We ran HSE on a N-for-O substitution neighboring a N-for-O substitution in hexagonal La2O3 (space group #164) (charge +2, spin 1, on the O site with 6 La at a mean 2.73 Å and the O site with 4 La at a mean 2.39 Å, about Cs symmetry, nucleus: La with 6 O at 2.32 to 2.83 Å and 2 N at 2.61 to 2.93 Å, 2.93 Å from the atom with the most spin) (remark: the isotropic part lacks core polarization) and found that its eigenvalue of the ¹³⁹La hyperfine interaction tensor with the smallest absolute value is -3.15 MHz, its intermediate-magnitude principal value of the HFC tensor A(¹³⁹La) is -5.46 MHz and its largest-magnitude principal value of the ¹³⁹La hyperfine tensor is 11.0 MHz.